Simulation summary

* orthorhombic V₃Cr₃Ge₂ (Pmm2, orthorhombic): DFT-r2SCAN atomic volume 12 Å3/atom
* NbSi (Cmmm): DFT-r2SCAN lattice parameter a 3.559 Å, cell length b 4.681 Å, c lattice constant 3.764 Å, density ρ 6.407 g/cm^3, average distance from each atom to its closest neighbor 2.590 Å
* Hf2MnPt9 (P4/mmm), spins alternating (110) planes: DFT-HSE06 (remark: doubtful: it includes the strain energy of another functional's geometry) E − E_FM (FM-initialized reference) 47.20 meV per Mn atom
* rhombohedral Sc₄Ag₂LiAl (R-3m, rhombohedral): DFT-HSE06 density of states N(E) averaged over approximately E_F ± 0.2 eV 0.640 states/eV per atom, ν (Hill average) 0.268, speed of sound (longitudinal, polycrystalline) 5.258 km s⁻¹, speed of sound (shear waves, polycrystal) 2.960 km s⁻¹, θ_D^el 360.1 K
* Mn6Fe3Co2Ni (Cm), Cm order with 33% unlike pairs: DFT-PBEsol atomic volume 10 Å3/atom
* PbS2 (P4/nmm): DFT-r2SCAN lowest optical-branch frequency at the BZ center (negative for an imaginary mode) 21.88 cm-1
* monoclinic Zr₂GaSe₄ (P2/m, monoclinic): DFT-r2SCAN mean distance between the gallium site and the 6 closest atoms 3.084 Å
* Mo17O47 (P2/m): DFT-r2SCAN density of states N(E) averaged over approximately E_F ± 0.4 eV 0.212 states/eV per atom
* orthorhombic ScTi₂NbO₇ (Cmcm, orthorhombic), in the unit cell of Lu₂ScNbO₇: DFT-r2SCAN calculated bandgap 0.0 eV
* tetragonal V₈Pt (I4/mmm, tetragonal): DFT-r2SCAN lattice parameter a 8.883 Å, c lattice constant 3.054 Å, density ρ 8.305 g/cm^3, average distance from each atom to its closest neighbor 2.553 Å
* monoclinic La₇YO₁₂ (Pm, monoclinic), at p = 12 GPa: DFT-HSE06 threshold energy for strong absorption (10 per micrometer) 5.329 eV, optical reflectance for 589 nm light 13.40 %, RI at 589 nm 2.155, extinction coefficient k at 589 nm 0.000, RI at 193 nm 2.749, extinction coefficient k at 193 nm 0.453
* La2Rh3Zn (R-3m): DFT (LDA) density of states N(E) averaged over approximately E_F ± 0.2 eV 0.481 states/eV per atom
* orthorhombic BaSr₄Mg (Amm2, orthorhombic): PET-OMat-S (machine-learned potential) lowest optical-branch frequency at the BZ center (negative for an imaginary mode) 38.31 cm-1
* monoclinic C₆H₄BCl₃N₂S (C2/m, monoclinic): PBEsol+D3(BJ) calculated bandgap 2.0 eV
* orthorhombic ordered Cs₀.₅Na₀.₅BiTi₂O₆ (Amm2, orthorhombic), under biaxial strain of -0.5% in the (001) plane: DFT-r2SCAN (remark: doubtful) electron effective mass m* 0.79 mₑ
* orthorhombic Ag₃TeSe₄ (Imma, orthorhombic): DFT-r2SCAN density of states N(E) averaged over approximately E_F ± 0.4 eV 0.442 states/eV per atom, energy relative to the C2/m ordering with 42% unlike pairs -10.68 meV per atom